Computed values

Within DD-r²SCAN + one-dimensional multiphonon theory with HSE06 coupling, Sc_Ce in fluorite cerium(IV) oxide (spin magnetic moments of 2 and 1 μB in charge states +1 and 0, respectively) (remark: the same atoms are lower as another defect; the carrier changes its orbital on the way; from an extrapolated curve; other routes probably dominate; such values missed their lab check badly, and real capture can be far faster) is found to have an electron capture cross-section σn at 300 K via direct multiphonon emission, defect charge q = +1 before capture of 2.7e-20 cm².
Within optB88-vdW//rev-vdW-DF2, the reaction 5 MoH2Cp2(g) + 9 SiH2Cl2(g) → Mo5Si3(s) + 10 CpH(g) + 6 SiHCl3(g) + 6 H2(g) (remark: this method missed its lab check, putting depositions too far uphill) is found to have a ZPE-uncorrected reaction energy (electronic energies only) of -2.33 eV, a ΔG at 200 °C with each gas at 1 bar of -7.54 eV, a ΔG at 300 °C with each gas at 1 bar of -8.65 eV and a ΔG at 400 °C with each gas at 1 bar of -9.74 eV.
the homogeneous gas reaction in which TiHBr3 and SiH4 swap ligands to yield TiH2Br2 and SiH3Br was studied in transition-state theory with Eckart tunneling on ωB97M-V//ωB97X-D3(BJ) (remark: not checked against measurements), where its log10 of the ratio of reaction rate to collision rate at 100 °C in the high-pressure limit equals -17.2, its log10 of the ratio of reaction rate to collision rate at 200 °C in the high-pressure limit equals -14.4, its log10 of the ratio of reaction rate to collision rate at 300 °C in the high-pressure limit equals -12.5 and its log10 of the ratio of reaction rate to collision rate at 400 °C in the high-pressure limit equals -11.2.
Within r²SCAN ΔSCF on r²SCAN+rVV10 geometries, a Cl atom (in BCl2; bonded to B; one of 2 alike) of reacted BCl3 (split into BCl2 (on O) and Cl (on Al)) on Al2O3(0001) (α phase, hydroxylated, terminal OH: 5.1 nm⁻², bridging OH: 5.1 nm⁻²) (coverage 0.73 × 10¹⁴ cm⁻²) (remark: its lab check passed, but had no case like this; other products may be lower) is found to have a BE(Cl 2p3/2) relative to E_vac of the surface prior to adsorption (single-line experimental calibration) of 204.86 eV.
Within RPBE, diffusive transport of magnesium along the Σ3[1-10](112) symmetric tilt GB in molybdenum (bcc) (remark: the same calculation in r2SCAN missed its lab check) is found to have an Em(Mg_Mo–V_Mo) along [1-10] of 1.35 eV and an Em(Mg_Mo–V_Mo) along [11-1] of 1.18 eV.
Within r²SCAN ΔSCF, a Ga atom (with a share of the trapped electrons; neighbours O at 1.90, 1.94 and 1.99 Å; nearest metal Zn at 2.47 Å; 1.79 Å from the defect) at an O vacancy holding one H (charge -1; as H on metal; the missing O was bonded to 1 Ga and 3 Zn; nearest metals Zn at 1.7 Å, Ga at 1.8 Å, Zn at 2.1 Å, Zn at 2.1 Å and Ga at 3.4 Å) in In-Ga-Zn oxide (amorphous, 1:3:6 metal atomic ratio) (remark: not checked against measurements; a learned potential made the glass; it may ionize in a larger cell; metals trap two of the electrons, and in HSE06 such forms are almost never as stable as charge +1; without the cell's charged background, about 0.2 eV higher per unit of positive charge) is found to have a Ga 2p BE shift vs. mean Ga BE of the defect-free film of -0.79 eV.
A Zn atom (bonded to 4 O; 2.61 Å from the defect) at an O vacancy holding two H (charge +2; as one H on metal and a hydroxyl; the missing O was bonded to 2 In and 2 Zn; nearest metals Zn at 1.8 Å, In at 2.4 Å, In at 2.4 Å, Zn at 2.8 Å and Zn at 3.6 Å) in amorphous In-Zn-O with In:Zn = 1:5 was studied in HSE06 on r²SCAN geometries (remark: such values missed their lab check; a learned potential made the glass), where its zinc-67 quadrupolar coupling C_Q equals -23.4 MHz.
Mg on B's site in BN (F-43m) (net spin 1 μB at charge 0 and 0 μB at charge -1) was studied in DD-r²SCAN, where its acceptor ionization energy (−/0) equals 0.94 eV and its (−/0) level's depth below the conduction band minimum equals 5.73 eV.
A nearest-neighbor Bi_Si–Cl_i pair in c-silicon (spin magnetic moments of 1 and 0 μB in charge states +1 and 0, respectively) was studied in r2SCAN (remark: it has rearranged away from the named sites; one charge is never the lowest (negative U); the pair isn't bound at some charges; such energies were too low in their lab check), where its Eem for electron capture at q = +1 (vertical, if radiative) equals 0.44 eV, its vertical excitation energy from the defect level to the CBM, initial charge state 0 equals 0.66 eV, its vertical emission energy for radiative capture of a hole by the defect in charge state 0 equals 0.12 eV and its vertical optical ionization energy, hole to the valence band, initial charge state +1 equals 0.33 eV.
Al on Hf's site next to In on Hf's site in monoclinic HfO2 (P21/c) (charge -2, atom: Al with 6 O at 1.85 to 2.12 Å, part of the defect) was studied in HSE06 ΔSCF on r²SCAN geometries (remark: such values missed their lab check, which had only other elements), where its Al 2p binding energy minus that of aluminum substituting for hafnium in charge state -1 equals -0.41 eV.
Within HSE06 ΔSCF on r²SCAN+rVV10 geometries, a Cl atom (bonded to Ta; Cl-Ta 2.31 Å; one of 4 alike) of intact adsorbed TaCl5 on α-quartz SiO2(0001) surface at a geminal hydroxyl coverage of 9.7 nm⁻² (coverage 0.70 × 10¹⁴ cm⁻²) (remark: not checked against measurements) is found to have a Cl 2p3/2 chemical shift referenced to gas-phase TaCl5, mean of 5 Cl bonded to Ta of -1.22 eV.
the reaction in water of the HF2⁻ anion with the silicon nitride model compound Si(NH2)3-NH2 to break the Si–N bond (2 extra explicit H2O, [etchant] = 1 M, associative pathway) was studied in B3LYP-D4/C-PCM (remark: this method missed its lab check; ωB97M-V's Si-N barriers are far below those from measured etch rates), where its ΔG at 25 °C from the lower to the upper of the two points defining the ωB97M-V barrier equals 46.5 kJ/mol.
Within rev-vdW-DF2 on r²SCAN+rVV10 geometries, one Cr atom on free-standing monolayer 1H-MoS2 with one S vacancy in the upper face, at 6% biaxial tension (remark: not checked against measurements; from below, a trap on the path costs more to leave; this method shows no barrier at that structure) is found to have a crossing barrier from the lower face to the upper face, with the landed adatom as initial state of -0.04 eV.
Within HSE06 on r²SCAN geometries, a Zn atom (bonded to 4 O at 1.97 to 2.07 Å) in In-Ga-Zn oxide (amorphous, 1:2:1 metal atomic ratio) (undefected host, quenched structure no. 5) (remark: such values missed their lab check; a learned potential made the glass) is found to have a zinc-67 quadrupolar coupling C_Q of 17.0 MHz.
Within r²SCAN on r²SCAN+rVV10 geometries, the reaction Si-CH3 + CH3OH → Si-OCH3 + CH4 of one molecule with one Si-CH3 bond in porous low-k organosilicate glass (SiCOH) with two methyl groups per three Si atoms (simulated as Si27C18O45H54) (scission of a representative 1.83 Å bond, with 3 O and 1 C around the attacked silicon and 3 H and 1 Si around the leaving carbon, whose other bonds lie 110°, 110° and 112° from it) (remark: the same calculation in r2SCAN+rVV10 missed its lab check on reaction energies; the glass is a bond-switching model) is found to have a reaction energy (relative to the gas-phase molecule and pristine glass, by-product in the gas phase, negative if exothermic) of -1.17 eV.
Within r2SCAN, Si substituting for P at the Ga core of a 30° Shockley partial in gallium(III) phosphide (GaP) (F-43m) (Burgers vector 1/6⟨112⟩, line along ⟨110⟩, glide plane (111), core structure: glide set, with its core atoms paired along the line, one defect per 15.4 Å of line) is found to have a shortest bond length of Si at the dislocation core in the -1 charge state of 2.33 Å, a net atomic charge of Si at the dislocation core from Löwdin population analysis, charge state -1 of -0.08 e, a distance from the dislocation core center to the most stable site, q = -1 of 3.3 Å and a ΔV/V (Voronoi) of its most favorable site in the clean core (q = -1) of 4.5 %.
Within RPBE//rev-vdW-DF2, the reaction RhH(PF3)4* → Rh(PF3)4* + H* on Rh(111) precovered with 7.6 H per nm² (1.57 nm² cell) is found to have a transition-state energy referenced to the vapor-phase reactant of 1.41 eV.
Within HSE06, substitutional In on an Hf site near the amorphous HfO2/amorphous In3GaZn2O8 interface (1.2 Å deep in the a-HfO2 layer measured from interface 1, bonded to 6 O) (remark: one site in one model; shallow levels aren't counted) is found to have an equilibrium charge state over the entire bandgap of amorphous In3GaZn2O8 of -1 e.
a free-standing (101) slab of polar orthorhombic (Pca21) ZrO2 with 4 cation layers (polarization along c, 1 OH⁻ adsorbed on the positive surface and 1 H⁺ on the negative surface per 37 Å² cell) was studied in LDA on r²SCAN+rVV10 geometries (remark: not checked against measurements; the bare film is only metastable), where its E(products) − E(reactants) per pair of charges put on the faces when the bare slab takes up H2O equals -2.562 eV.
Within CCSD(T)//ωB97X-D3(BJ), the homogeneous gas reaction in which HfI4 and SiH(CH3)3 swap ligands to yield HfHI3 and SiI(CH3)3 (remark: not checked against measurements) is found to have an enthalpy change of the reaction at 298 K of 95.8 kJ/mol.
Ir in place of one W atom 1.2 Å below the Si-terminated tetragonal WSi2(112) surface was studied in rev-vdW-DF2 (remark: this method missed its lab check on pure metals), where its Ir_W defect formation energy with chemical potentials from solid Ir and solid W equals -0.61 eV and its energy of segregation from the corresponding site 5.1 Å deep to this site (negative if favorable) equals -0.70 eV.
Within ωB97X-D3(BJ), gaseous Fe(CO)4(PF3)⁺ (doublet, cation of: tetracarbonyl(trifluorophosphine)iron) is found to have a net atomic charge of iron in the Hirshfeld scheme of 0.02 e, a charge per CO ligand (Hirshfeld) of 0.19 e, a Hirshfeld charge on the PF3 ligand of 0.24 e, a Hirshfeld atomic spin population of iron of 0.85, a Hirshfeld spin density on each carbonyl ligand of 0.03 and a PF3 Hirshfeld spin population of 0.02.
The substitutional-interstitial Co-C pair (Co on the Cu site) in copper (Cu) (Fm-3m) (supercell of 108 sites, pair distance 4.03 Å, 1 shared host neighbour, C with 6 neighbouring Cu) was studied in r2SCAN, where its nearest C–Cu separation equals 1.91 Å.
Within r2SCAN, Ga on As's site at the Ga core of the Lomer edge dislocation in GaAs (F-43m) (Burgers vector 1/2⟨110⟩, line along ⟨110⟩, glide plane (001), core structure: 5/7 ring, one defect per 16.0 Å of line) (remark: not checked against measurements; the crystal between the cell's cores is strongly sheared) is found to have a Fermi level above the bulk VBM at which the defect in the bulk changes between charge states +1 and 0 of 0.05 eV, a Fermi level above the bulk VBM at which the defect in the bulk changes between charge states 0 and -1 of 0.21 eV and a Fermi level above the bulk VBM at which the defect in the bulk changes between charge states -1 and -2 of 0.52 eV.